Ti-site co-substituted α-PbO2-type TiO2 (2 In + 2 Ta, 8-f.u. cell), most stable configuration found, cell and ions fully relaxed, P-1 symmetry / r²SCAN+rVV10 (remark: not checked against measurements; the α-PbO2-type cell's phonons weren't tested) / shortest lattice constant: 4.664 Å / middle lattice constant: 5.031 Å / longest lattice constant: 5.665 Å / volume per formula unit: 33.23 Å³ / largest displacement from an ideal site: 0.23 Å
low-density amorphous InGaZnO4 (5.53 g/cm³), 13 O atoms (those within 4 Å of the defect) at interstitial H (charge -1; as H on metal; nearest metals Zn at 1.6 Å, Ga at 2.0 Å, Zn at 3.0 Å, Zn at 3.1 Å and In at 3.2 Å) / r2SCAN (remark: not checked against measurements; a learned potential made the glass; usually not the lowest form at this charge; without the cell's charged background, about 0.2 eV higher per unit of positive charge) / mean initial-state O 1s binding-energy shift (relative to the same atoms without the defect): -0.20 eV
two-atom system of uncharged Mn and W in free space, state: lowest found, energy reference: free atoms / scalar-relativistic LDA (remark: not checked against measurements; lacks spin-orbit coupling, which matters here) / interaction energy (1.6 Å apart): -2.224 eV / interaction energy (1.8 Å apart): -4.045 eV / interaction energy (2 Å apart): -3.939 eV
SiOCH, modeled as methylated amorphous SiO2 with 2.8 Si-CH3 and 1.4 OH per nm², reaction O-H* + SiH3Cl → O-SiH3* + HCl, at a gas pressure of 10 Pa, in a 1.45 nm² simulation cell / transition-state theory on optB88-vdW//r²SCAN+rVV10 (remark: not checked against measurements; one patch of a glass that a learned potential made; the slab may have a lower form) / Arrhenius activation energy of desorption of the gaseous product (250 °C): 0.19 eV / log10 of the rate constant of desorption of the gaseous product in s⁻¹ (250 °C): 12.8